Calculated properties

* cubic ordered Sr$_{0.25}$Ca$_{0.75}$O [#221]: r2SCAN+D4 mean high-frequency relative permittivity 3.531, long-wavelength index of refraction (isotropic average) 1.879, birefringence n$_∥$ − n$_⊥$ relative to the optic axis 0.000